clean (111) facet of bixbyite-structured In2O3, Mo atom (bonded to 2 O and 2 Cl, and to O of the surface) of intact adsorbed MoO2Cl2, coverage = 0.56/nm2
functional: PBEsol ΔSCF on r2SCAN+rVV10 geometries
remark: not checked against measurements; at best metastable, as a reacted form is lower; less sure, as electrons probably drifted into a level that the hole pulls down; less sure for a transition metal in a compound
ΔBE(Mo 3d5/2) vs. Mo bonded to 2 O and 2 Cl in MoO2Cl2(g): -2.02 eV

bare hexagonal La2O3(0001), Mo atom (bonded to 6 F, and to O of the surface) of intact adsorbed MoF6, coverage 0.83 per nm²
functional: r2SCAN ΔSCF on r2SCAN+rVV10 geometries
remark: not checked against measurements; partly dissociated, with a bond stretched by over 18%; at best metastable, as a reacted form is lower; a bond of the surface opens; a little less sure, as it converged slowly; less sure for a transition metal in a compound
Mo 3d5/2 binding energy shift relative to Mo bonded to 6 F in gas-phase MoF6: -5.35 eV
screening contribution to the Mo 3d5/2 binding energy shift with respect to Mo bound to 6 F atoms in gaseous MoF6: -2.59 eV

Ge(111), with one H on each top Ge atom, Mo atom (in ClMoO2; bonded to 2 O and Cl, and to Ge of the surface) of the adsorbed product of the step Ge-H* + MoO2Cl2 → Ge-MoO2Cl* + HCl, coverage 0.80 per nm²
functional: r2SCAN ΔSCF on r2SCAN+rVV10 geometries
remark: not checked against measurements; the product may have lower forms; less sure, as electrons probably drifted into a level that the hole pulls down; less sure for a transition metal in a compound
ΔBE(Mo 3d5/2) vs. Mo bonded to 2 O and 2 Cl in MoO2Cl2(g): -4.25 eV
final-state contribution to the Mo 3d5/2 core-level shift relative to Mo bonded to 2 O and 2 Cl in gas-phase MoO2Cl2: -2.92 eV

clean Au(111), Mo atom (in Cl4Mo; bonded to 4 Cl, and to 2 Au of the surface) of the adsorbed product of the step MoCl5 → MoCl4* + Cl*, coverage = 0.86/nm2
functional: RPBE ΔSCF on r2SCAN+rVV10 geometries
remark: not checked against measurements; the real surface's full reconstruction is left out; the product may have lower forms; about the mean of a spin-split line; less sure for a transition metal in a compound
vacuum-referenced Mo 3d5/2 binding-energy shift from Mo bonded to 6 C in gas-phase molybdenum hexacarbonyl (using the adsorbate-free surface's work function): -1.27 eV

(111) surface of iridium with 25% of its fcc hollows occupied by oxygen in a 2×2 superstructure, Mo atom (in Cl4Mo; bonded to 4 Cl, and to O and 2 Ir of the surface) of reacted MoCl5 (split into Cl4Mo (on Ir and O) and Cl (on Ir)), coverage = 0.98/nm2
functional: RPBE ΔSCF on r2SCAN+rVV10 geometries
remark: not checked against measurements; other products may be lower; less sure for a transition metal in a compound
vacuum-referenced Mo 3d5/2 binding-energy shift from Mo bonded to 6 C in gas-phase molybdenum hexacarbonyl (using the adsorbate-free surface's work function): 0.02 eV

hydroxylated w-ZnO(0001) with a bridging OH coverage of 5.6 nm⁻², Mo atom (bonded to 6 C) of intact adsorbed Mo(CO)6, coverage = 0.92/nm2
functional: HSE06 ΔSCF on r2SCAN+rVV10 geometries
remark: not checked against measurements; the slab has an unscreened polarization field; a bond of the surface opens; less sure for a transition metal in a compound
Mo 3d5/2 XPS binding-energy shift relative to Mo bonded to 6 C in gas-phase molybdenum hexacarbonyl: -3.77 eV

a-Ta2O5 (4.7 OH/nm²), Mo atom (bonded to 2 O and 2 Cl, and to 2 O of the surface) of intact adsorbed MoO2Cl2, coverage = 0.79/nm2
functional: PBEsol ΔSCF on r2SCAN+rVV10 geometries
remark: not checked against measurements; one small patch, and a learned potential made the glass; the surface is metastable, as it has a lower form; less sure, as electrons probably drifted into a level that the hole pulls down; less sure for a transition metal in a compound
ΔBE(Mo 3d5/2) vs. Mo bonded to 2 O and 2 Cl in MoO2Cl2(g): -2.24 eV

pristine (001) facet of m-HfO2, Mo atom (in F4Mo; bonded to 4 F, and to 2 O of the surface) of reacted MoF6 (split into F4Mo (on Hf and O) and 2 × F (on Hf)), coverage = 0.95/nm2
functional: r2SCAN ΔSCF on r2SCAN+rVV10 geometries
remark: not checked against measurements; the surface is metastable, as it has a lower form; other products may be lower; less sure, as electrons probably drifted into a level that the hole pulls down; less sure for a transition metal in a compound
Mo 3d5/2 binding energy shift relative to Mo bonded to 6 F in gas-phase MoF6: -3.61 eV
screening contribution to the Mo 3d5/2 binding energy shift with respect to Mo bound to 6 F atoms in gaseous MoF6: -2.27 eV

bare Mo(110), surface Mo atom (bonded to 10 Mo, and to 2 C of the adsorbate; 0.1 Å above the adsorbate-free surface's top heavy atom; one of 2 alike) beside intact adsorbed Pt(MeCp)Me3, coverage 0.89 per nm²
functional: r2SCAN ΔSCF on r2SCAN+rVV10 geometries
remark: its lab check passed, but had no case like this; partly dissociated, with a bond stretched by over 18%
ΔBE(Mo 3d5/2) vs. the substrate peak: -0.15 eV
Mo 3d5/2 CLS in the initial-state approximation, relative to the substrate peak: -0.05 eV
relaxation contribution to the Mo 3d5/2 chemical shift with respect to the substrate peak: -0.10 eV